Computed values

Within DFT (PBEsol), V_O in TiN(001)/m-HfO2(010)/TiN(001) with 3.7 additional O/nm² (2.0 Å from the electrode's outer plane at interface 1, at a site bonded to 2 Hf + 1 Ti, 9.4×10¹³ per cm²) (remark: one site in one model; only metastable here) is found to have a Bader electron transfer from the defect to the electrode of 0.89.